formula, system, functional, remark, "log10 of the rate of crossing the barrier in s⁻¹ (from the gas at 1 Torr, per free site, 25 °C)", "log10 of the rate of crossing the barrier in s⁻¹ (from the gas at 1 Torr, per free site, 250 °C)", "log10 of the rate of crossing the barrier in s⁻¹ (from the gas at 1 Torr, per free site, 600 °C)"
amorphous SiO2 with 4.1 OH per nm², "etch step (*O)3SiF + HBr(g) → (*O)2SiBrF + *OH (HBr breaking the Si-O back bond), at the Si that starts bonded to F at 1.58, O at 1.60, O at 1.61 and O at 1.63 Å, whose 1.63 Å bond breaks, 1.45 nm² cell", transition-state theory on RPBE//r2SCAN+rVV10, "r2SCAN+rVV10 missed its lab check on barriers; one patch of a glass that a learned potential made; one site of one small amorphous model; the reference surface relaxed to a lower form; the surface is metastable, as it has a lower form", -22.2, -11.6, -5.9